MACE-MPA-0 (machine-learned potential) predicts that a neutral missing nitrogen atom (next to 6 Sc) in GaIn2Sc3N6 (P-3m1, No. 164) (36-atom supercell, elemental reference states) has a ΔE_f of 3.82 eV.